Simulation summary

We ran HSE06+D3 on a free-standing 2D crystal of ordered In0.5Ga0.5S0.5Te0.5 [R3m, no. 160] (1 layer) (remark: doubtful) and found that its ionization potential is 6.4 eV.

When the (100) surface of MgBiS2Br [C2/m] (6.3 Å film) is calculated with HSE06+BSE, the binding energy Eb of the lowest-energy direct exciton is 1.107 eV and the lowest bright exciton energy is 1.185 eV.

When Sn substituting for V in V2W3N5 [P-6m2] (1 in 8) is calculated with rev-vdW-DF2 (remark: doubtful: it includes the strain energy of another functional's geometry), the substitution energy E_sub is 6.6 eV.

When the (110) surface of Ti5Pd [P4/mmm] (6.1 Å film) is calculated with r2SCAN meta-GGA, the work function φ is 3.9 eV.

When GaBSi4P2 [I-4, no. 82] is calculated with DFT (PBEsol), the polycrystalline shear modulus in the Voigt-Reuss-Hill approximation is 71.63 GPa, the E_VRH is 173.7 GPa, the maximum zone-centre vibrational frequency of the computational cell is 677.0 1/cm, the ΔH_mix relative to BSi2P (I-42d) and GaSi2P (I-42d) is 55.73 meV/atom, the Poisson's ratio (Hill) is 0.212 and the calculated Vickers hardness (empirical relation) is 10.82 GPa.

We ran HSE06+D3 on SnPt3S8 [P-3m1, no. 164] and found that its theoretical bandgap energy is 1.7 eV.

We ran r2SCAN meta-GGA on BaAgCuSb2 [P4/nmm, no. 129] and found that its heat of formation is -0.6 eV atom⁻¹.

When neutral interstitial silicon (Si_i) in CuRhSiS4 [Imma, no. 74] (56-atom cell, from the pure elements) is calculated with DFT (PBEsol), the ΔEf is 2.7 eV.

We ran DFT (PBEsol) on a neutral missing iron atom (V_Fe) in HfFe4Ge2 [P42/mnm, no. 136] (28-atom cell, from the pure elements) (remark: doubtful) and found that its ΔEf is 1.1 eV.

We ran r2SCAN+rVV10 on a (100) slab of VNi5 [Cmmm, no. 65] (3.5 Å film) and found that its surface energy per unit area is 3.0 J m-2.

We ran r2SCAN meta-GGA on a (110) film of Cu8Sb (about 11 Å thick, with Ag for the outermost Cu) and found that its N(E) within ~0.2 eV of EF is 0.338 states/eV per atom.

When the (100) surface of Ir2PdSi2 [P4/mbm] (14.0 Å film) is calculated with mBEEF (remark: doubtful: it includes the strain energy of another functional's geometry), the surface energy per unit area is 2.2 J m-2.

We ran HSE06 hybrid DFT on a neutral N vacancy (site 6 of 6) in HfZr4TiN6 [P3m1] (36-atom cell) and found that its N(E) within ~0.4 eV of EF is 0.296 states/eV per atom.

When hafnium-site magnesium (Mg_Hf) in m-HfO2 (25% Mg) is calculated with EV93, the total spin magnetic moment of the cell is 2 μB and the maximum spin magnetic moment on a single atom is 0.549 μB.

When a (110) slab of Hf2Nb2Zn [I4/mmm, no. 139] (7.0 Å film) is calculated with HSEsol, the theoretical bandgap energy is 0.0 eV.

We ran r2SCAN meta-GGA on In substituting for Al (3-fold site) in YAl3C3 [P63/mmc] (1 in 18) and found that its theoretical largest eigenvalue gap in the neighborhood of the Fermi level is 0.288 eV and its theoretical E_LUMO − E_HOMO is 0.288 eV.

When HfGeO4 [I41/amd] is calculated with DFT (PBEsol), the bulk modulus B0 is 217 GPa. Experiment gives HfGeO4 (I41/a) a bulk modulus of 242 GPa.

We ran DFT (PBEsol) on ordered K0.5Rb1.5Al2As2O [P1, no. 1] and found that its heat of formation is -1.1 eV atom⁻¹.

When Sr substituting for Sc in delafossite ScCuO2 [R-3m] (1 in 7) is calculated with r2SCAN+D3(BJ), the total spin magnetic moment of the cell is 1 μB and the maximum spin magnetic moment on a single atom is 0.136 μB.

We ran DFT (PBEsol) on a (10-11) slab of Ta3Nb4Co6 [R-3m, no. 166] (4.2 Å film) and found that its net magnetization is 0.2 μB/atom.

When Fe3NiSi4 [R3, no. 146] is calculated with r2SCAN meta-GGA, the N(E) within ~0.4 eV of EF is 0.371 states/eV per atom, the spin polarization ratio near the Fermi energy is -29.81 % and the maximum spin magnetic moment on a single atom is 0.767 μB.

We ran HSE06+D3(BJ) on a neutral Sb vacancy (site 4 of 5) in InSb5Te9 [P3m1] (45-atom cell, from the pure elements) (remark: doubtful: it includes the strain energy of another functional's geometry) and found that its ΔEf is 2.4 eV.

When a (001) slab of orthorhombic YInO3 (5.5 Å film) is calculated with DFT-LDA, the EA is 4.4 eV.

When the (010) surface of CuCdAlS3 [Cm] (3.8 Å film) is calculated with r2SCAN+D3(BJ)-ATM, the ionization potential is 5.5 eV.